Calculated properties

| crystal | symmetry | case | method | remark | ΔEf [eV/atom] |
|---|---|---|---|---|---|
| Ca₂Pd₃ | P4/mbm | - | MACE-MPA-0 (machine-learned potential) | - | -0.61 |
| MgSn₃O₄ | C2/m | - | rVV10 | - | -1.68 |
| MnNiCu₂ | I4/mmm | - | PBEsol | - | 0.03 |
| ZrS₂IBr | P1̄ | - | rev-vdW-DF2 | - | -1.32 |
| TiPdSi | Pnma | - | HSE06 | doubtful: it includes the strain energy of another functional's geometry | -0.96 |
| Ba₂GeTe₄ | P2₁/m | - | PBEsol | - | -1.02 |
| ordered SnS₀.₅SeTe₀.₅ | Imm2 | - | r²SCAN | - | -0.35 |
| MgScAu₂ | Fm3̄m | - | r²SCAN+SOC | doubtful: it includes the strain energy of another functional's geometry | -0.81 |
| LaRhNiSnAs | P4/nmm | - | PET-OMat-S (machine-learned potential) | - | -0.79 |
| Mg2HgZnSe4 | I-4 | - | PBEsol | - | -0.82 |
| Ca3Mg4 | I4/mmm | - | OFR2 | doubtful: it includes the strain energy of another functional's geometry | -0.04 |
| W₂RuPt | I4/mmm | - | r²SCAN+SOC | - | -0.15 |
| Sr₂OTe | Cmcm | - | SCAN | doubtful: it includes the strain energy of another functional's geometry | -2.41 |
| ZnSnPSb | Cc | - | r²SCAN | - | -0.16 |
| LaRu₂GeSi | I4mm | - | PET-MAD-S 1.6 (machine-learned potential) | - | -0.84 |
| Tl₄ZrSe₄ | C2/m | freestanding sheet, 1L | r²SCAN+rVV10 | - | -0.74 |
| MnAg₇AuCu₂ | Cm | - | LDA | doubtful: it includes the strain energy of another functional's geometry | 0.13 |
| ordered HfTa₃Si₀.₅Ge₁.₅ | C2 | - | SevenNet-0 (machine-learned potential) | - | -0.48 |
| CuZn₃Ga | Cmcm | - | LDA | doubtful: it includes the strain energy of another functional's geometry | 0.01 |
| SrCuBi | R3m | - | SOGGA | doubtful: it includes the strain energy of another functional's geometry | -0.43 |
| Y₂Au₂Zn₃ | C2/m | - | r²SCAN | - | -0.64 |
| Sc3Zn2Ga | P4/mmm | - | r²SCAN | - | -0.51 |
| ordered Cs₀.₄Li₀.₆I | C2/m | - | WC | doubtful: it includes the strain energy of another functional's geometry | -1.51 |
| La₆Ru₆Zn₂Cd | Immm | - | PET-OMat-S (machine-learned potential) | - | -0.21 |
| Sc₃AuIn₂ | P4/mmm | - | HSE06 | doubtful: it includes the strain energy of another functional's geometry | -0.62 |
| Cs₂UI₆ | P3̄m1 | - | PET-OMat-S (machine-learned potential) | - | -1.35 |
| SrAuP | P-6m2 | - | PBEsol+D3 | doubtful: it includes the strain energy of another functional's geometry | -0.94 |
| ordered W₀.₇₅Mo₀.₂₅ | P4/nmm | - | HSE06 | doubtful: it includes the strain energy of another functional's geometry | 0.00 |
| Ba₂UMnS₆ | Fm3̄m | - | HSE06 | doubtful: it includes the strain energy of another functional's geometry | -1.72 |
| Sr₂VN₃ | C2/c | - | PBEsol | - | -1.24 |
| Sr₂Cu₂HfSe₅ | C2/m | - | HSE06 | doubtful: it includes the strain energy of another functional's geometry | -1.44 |
| HgZn2Te3 | Cc | - | r²SCAN-L | doubtful: it includes the strain energy of another functional's geometry | -0.39 |